We ran HSE06 on monoclinic HgSc2Se4 [#10] and found that its calculated band gap is 1.18 eV.
When hexagonal Ca6CoP4 [#186] is calculated with r2SCAN, the largest atomic moment is 1.61 μB, the magnetisation is 0.05 T, the size of the spin polarisation at Fermi level is 21 % and the lead of parallel spins over the best other order is 7 meV per magnetic atom.
We ran HSE06 on rhombohedral AuInS2 [#166] and found that its calculated band gap is 1.89 eV.
When tetragonal FrFe2F7 [#123] is calculated with r2SCAN+U, the largest atomic moment is 4.03 μB, the magnetisation is 0.00 T and the lead of parallel spins over the best other order is -132 meV per magnetic atom.
When orthorhombic LaPtAl [#62] is calculated with PBEsol, the density is 9.46 g/cm³ and the states at Fermi level is 0.53 per eV per atom.
We ran PBE on hexagonal RuBe3 [#194] and found that its shear modulus is 52 GPa and its Young's modulus is 142 GPa.
When Sc2FeAl [Fm-3m] is calculated with r2SCAN, the formation energy is -0.20 eV/atom.
We ran HSE06 on rhombohedral Mg4TiGe3O12 [#146] and found that its calculated least direct gap is 5.24 eV, its density is 4.70 g/cm³ and its energy above competing phases is 27 meV/atom.